Simulation summary

[r2SCAN] Ir₂CuAl₄ in R3̄m: density of states within about 0.2 eV of the Fermi energy = 0.232 states/eV per atom
[AM05] W₈NbMo in P1̄, -4.5% (001) biaxial strain: density of states within about 0.2 eV of the Fermi energy = 0.450 states/eV per atom
[PBEsol] La3ZnIn2 in P4/mmm, +2.25% biaxial strain in the (001) plane: density of states within about 0.2 eV of the Fermi energy = 0.910 states/eV per atom, strain energy E_s = 4.196 meV atom⁻¹, average in-plane normal stress (+ tensile, − compressive) = 1.072 GPa
[rSCAN] Ta₃W in Fm3̄m, in the unit cell of V₃W: density of states within about 0.2 eV of the Fermi energy = 0.766 states/eV per atom, mean carrier speed at the Fermi energy = 7.953 10⁵ m/s